Simulation summary

Formula & System & Method & Remark & ⁸⁹Y Fermi contact coupling a$_{iso}$ [MHz] & ⁸⁹Y dipolar hyperfine coupling constant T (A∥ = A$_{iso}$ + 2T) [MHz] \\
\hline
bixbyite yttrium oxide & Zr–Zr complex (Zr$_{\mathrm{Y}}$–Zr$_{\mathrm{Y}}$), charge -1, spin 1/2, on the Y site with 6 O at a mean 2.28 Å and the Y site with 6 O at a mean 2.28 Å, about C1 symmetry, nucleus: Y with 6 O at 2.25 to 2.36 Å, 3.76 Å from the atom with the most spin & DD-PBE0 on HSE06 geometries & hardly checked against measurements for such a metal; the isotropic part lacks core polarization & -2.69 & -1.39 \\